tetragonal Na₂BaPu₂O₇ in I4/mmm / DFT-r2SCAN / cell volume per atom: 15.5 Å³/atom
tetragonal ScTaRu₂ in P4/mmm / DFT-r2SCAN / avg. Im ε_inter for λ from 800 to 2500 nm: 25
orthorhombic EuGa₂ in Imma / DFT-r2SCAN / E_form: -0.63 eV per atom
cubic Zn₄P₆ON₁₂ in I-43m / GW (G0W0 from r²SCAN) / theoretical bandgap: 5.14 eV
orthorhombic Mg₂Rh₅B₄ in Fmmm / DFT-r2SCAN / imaginary part of the interband dielectric function at 3 eV: 12 / imaginary part of the interband dielectric function at 5 eV: 8.0
monoclinic ZnSnBr₄ in C2/c / r²SCAN+rVV10 / cell volume per atom: 31.7 Å³/atom
monoclinic PdAg₂Au₈ in C2/m / DFT-r2SCAN / C46: -1.1 GPa
monoclinic Zr₈CO₃ in C2/m / DFT-r2SCAN / E_form: -1.62 eV per atom